Computed values

compound  space group  system  functional  G0W0 electron lifetime at 2 eV [fs]  inelastic mean free path (IMFP) of 2 eV electrons from G₀W₀ [nm]  hot-hole lifetime at 2 eV (G0W0) [fs]  G0W0 hole inelastic mean free path at 2 eV [nm]  inelastic mean free path (IMFP) of 5 eV electrons from G₀W₀ [nm]
Hf₂Te₃  #160  start: r²SCAN  G0W0@r2SCAN  3.3  0.9  13.5  5.5  0.8